Calculated properties

[r2SCAN meta-GGA] trigonal Fe2Co3Ga intermetallic (#164): density = 8.69 g/cm³, energy relative to competing phases = 6 meV/atom, energy of cohesion = 4.62 eV atom⁻¹, DOS at the Fermi level = 0.19 per eV per atom
[r2SCAN+rVV10] monoclinic Cl9TaTe (#15): density = 3.39 g/cm³, energy relative to competing phases = -1 meV/atom, energy of cohesion = 3.33 eV atom⁻¹
[r2SCAN+rVV10] monoclinic yttrium oxide (Y4O) (#15): density = 4.28 g/cm³
[r2SCAN meta-GGA] triclinic Cu2GeS2Te2Zn (#1): density = 5.39 g/cm³, energy relative to competing phases = 55 meV/atom, energy of cohesion = 3.31 eV atom⁻¹
[r2SCAN meta-GGA] ThRu3Si2 (P6/mmm): density = 10.00 g/cm³, energy relative to competing phases = 56 meV/atom, energy of cohesion = 6.47 eV atom⁻¹, DOS at the Fermi level = 0.52 per eV per atom
[r2SCAN meta-GGA] orthorhombic yttrium zirconium germanide (Y2Zr3Ge4) (#62): density = 6.50 g/cm³, energy relative to competing phases = 9 meV/atom, energy of cohesion = 5.51 eV atom⁻¹, DOS at the Fermi level = 0.56 per eV per atom
[r2SCAN+rVV10] BiSnO2Br (I4mm): density = 7.36 g/cm³, energy relative to competing phases = 49 meV/atom, energy of cohesion = 3.98 eV atom⁻¹
[r2SCAN meta-GGA] cubic titanium tantalum carbide (Ti3TaC4) (#221): density = 7.43 g/cm³, energy relative to competing phases = 0 meV/atom, energy of cohesion = 7.52 eV atom⁻¹, DOS at the Fermi level = 0.21 per eV per atom